Calculated properties

freestanding (101)-oriented HfO$_2$ thin film 12 cation layers thick, cut from the ferroelectric orthorhombic Pca2_1 phase, polar c axis, 36 Å² surface cell with 3 H$_2$O adsorbed per face and 1 H⁺ moved from the P+ face to the P− face | r²SCAN+rVV10 (remark: not checked against measurements; some molecules are loosely bound and turn easily; sensitive to the arrangement of H; the k-mesh can miss a band edge) | IE (positive polar face) 6.83 eV | ionization potential of the negatively polarized surface 5.64 eV | EA of the positively polarized surface 2.21 eV | χ (P⁻ surface) 1.02 eV | calculated VBM–CBM gap (counting any surface states) 4.62 eV
freestanding (010)-oriented Hf$_{0.5}$Zr$_{0.5}$O$_2$ thin film 8 cation layers thick, cut from the ferroelectric orthorhombic Pca2_1 phase, polar c axis, layer-by-layer Hf/Zr ordering, no adsorbates | one-shot HSE06 on r²SCAN+rVV10 orbitals and geometries (remark: this method missed its lab check; the k-mesh can miss a band edge) | ionisation energy from the bulk band edge (mean of both faces) 8.43 eV